Calculated properties

Crystal & Space group & System & Functional & Remark & Result & measured \\
\hline
Sc₃Sb₂S(11-20) surface & P-3m1, no. 164 & 7.8 Å slab & r2SCAN & - & surface energy per unit area 0.98 J m-2 & - \\
AuAsTe(010) surface & Cm, no. 8 & 4.0 Å slab & PBEsol & - & mean nearest-neighbor separation 2.485 Å; z_max − z_min of the slab's atomic positions 2.814 Å; shortest interatomic distance 2.464 Å & - \\
Sr2PtNSb & P4/mmm & Ca substituting for Sr, 1 in 12 & r2SCAN & - & substitution energy 0.17 eV & - \\
Ba₂La₂CoTe₂O₁₂ & R-3, no. 148 & point defect V(La)[0], 38 atoms per supercell & r2SCAN & doubtful: the run may have ended in a false, metastable or unconverged electronic or spin state & total spin magnetic moment of the cell 9 μ_B; maximum spin magnetic moment on a single atom 3.090 μ_B & - \\
TiMoSi3C5 & P3m1 & In substituting for Mo, 1 in 4 & HSE06 & doubtful: the average over energy may be far from the value at the Fermi level itself, and can even change the other way & DOS within ~0.4 eV of E_F 0.134 states/eV per atom & - \\
Ta₂RuNiSi₂ & R3m, no. 160 & - & MACE-MPA-0 (machine-learned potential) & - & bulk modulus B_0 222 GPa & - \\
K₂MgCoH₆ & P-3, no. 147 & point defect V(K)[0], 30 atoms per supercell & r2SCAN & - & DOS within ~0.4 eV of E_F 0.229 states/eV per atom & - \\
HgMg2ZnTe4 & Pmm2 & - & HSE06 & - & cell volume per atom 32.8 Å3/atom & - \\
Cs2SnCl2At2 & I4/mmm & - & PET-MAD-S 1.6 (machine-learned potential) & - & elastic stiffness constant C44 5.61 GPa; polycrystalline Poisson's ratio ν (Hill average) 0.253 & - \\
Mg₂SeS₅ & C2/c, no. 15 & - & PET-OMat-S (machine-learned potential) & - & enthalpy of formation -0.46 eV per atom & - \\
A15 Nb₃Sn & - & vanadium replacing tin, sublattice concentration 1/8 & PBEsol & - & DOS within ~0.4 eV of E_F 1.057 states/eV per atom & - \\
BaIr₂RhGa₄ & R-3m, no. 166 & - & PBEsol & - & DOS within ~0.4 eV of E_F 0.436 states/eV per atom & - \\
Y₂AuZn & P4/mmm, no. 123 & point defect V(Au)[0], 32-atom supercell, referenced to the pure elements & MS-PBEl & doubtful: it includes the strain energy of another functional's geometry & formation energy 2.34 eV & - \\
Cs₂Cu₂Cd₂Se₃S & Cm, no. 8 & - & PBEsol & - & enthalpy of formation -0.67 eV per atom & - \\
Sc₄CoSb(001) surface & C2/c, no. 15 & 12.6 Å slab & SCAN+rVV10 & doubtful: it includes the strain energy of another functional's geometry & surface energy per unit area 1.52 J m-2 & - \\
Pd₅Au₂Te & C2/m, no. 12 & point defect Cu(Pd) (next to 8 Pd and 4 Te), sublattice concentration 1/20 & HSE06 & - & DOS within ~0.4 eV of E_F 0.397 states/eV per atom & - \\
Sc₅RhAu₄(110) surface & P4/mmm, no. 123 & 7.0 Å slab & r²SCAN+SOC & - & work function Φ 3.59 eV & - \\
Sc₃CuAl₂ & - & (101) surface slab, t_film ≈ 12 Å, surface ∥ parent {310}_cubic, outermost Al → In & HSE06 & - & theoretical energy gap 0.00 eV & - \\
YSi2 & Fddd & - & PBEsol & - & lattice parameter a 5.528 Å; unit cell dimension b 5.535 Å; length of lattice vector c 14.68 Å; crystallographic density D_x 4.291 g/cm3; mean nearest-neighbor separation 2.561 Å; average nearest-neighbor distance around Si (CN = 3) 2.355 Å & YSi2 (phase not stated): density 4.39 g/cm³ \\
In₆ReO₁₂ & R-3, no. 148 & point defect V(O)[0] (3-fold site), 38-atom supercell, referenced to the pure elements & HSE06 & doubtful: it includes the strain energy of another functional's geometry & formation energy 2.61 eV & - \\
MgAg2Cu & - & (100) film, about 10 Å thick ({110} on the underlying tetragonal axes) & PBEsol & - & DOS within ~0.2 eV of E_F 0.355 states/eV per atom & - \\
FePdNi₂N & P4/mmm, no. 123 & point defect C(N), sublattice concentration 1/6 & PBEsol & - & DOS within ~0.4 eV of E_F 1.002 states/eV per atom; spin polarization near the Fermi level -40.31 %; total spin magnetic moment of the cell 22.62 μ_B; maximum spin magnetic moment on a single atom 2.557 μ_B & - \\
SbSeCl & - & point defect I(Cl) in a sheet, sublattice concentration 1/12 & MS1 & doubtful & ionization potential 5.85 eV & - \\
Sc6IrCo5 & C2/m & - & PBEsol & - & DOS within ~0.4 eV of E_F 0.506 states/eV per atom; spin polarization near the Fermi level 2.46 % & - \\
CaAu₄Ag₂ & I4/mmm, no. 139 & - & PET-OMat-S (machine-learned potential) & - & enthalpy of formation -0.37 eV per atom & - \\
Y₄AgZn(110) surface & P4/mmm, no. 123 & 7.5 Å slab & LDA & doubtful: it includes the strain energy of another functional's geometry & surface energy per unit area 1.08 J m-2 & - \\
Ra₂TlTaO₆(110) surface & Fm-3m, no. 225 & 12.0 Å slab & r2SCAN & doubtful: the cell isn't fully relaxed & surface energy per unit area 1.13 J m-2 & - \\
NaCd₂GaO₄ & I-42m, no. 121 & - & GW (G0W0@r²SCAN) & - & theoretical max. energy gap near E_F 1.818 eV; theoretical E_LUMO − E_HOMO 1.818 eV & - \\
Pb₃STeSe & C2, no. 5 & - & BEEF-vdW & doubtful: it includes the strain energy of another functional's geometry & mixing energy relative to Pb₃SSe₂ and Pb₃STe₂ in the C2/m structure 9.824 meV/atom & - \\
LaPdZn11 & P-1 & - & HSE06 & - & DOS within ~0.4 eV of E_F 0.287 states/eV per atom & - \\
Nb5GaSn2 & C2/c & (010) surface, 10.6 Å film & HSE06 & - & work function Φ 4.28 eV & - \\
Zn₄S₃Te & Cm, no. 8 & point defect Cl(S) (site 5 of 6), sublattice concentration 1/12 & MACE-MPA-0+D3(BJ) (machine-learned potential) & - & substitution energy 0.39 eV & - \\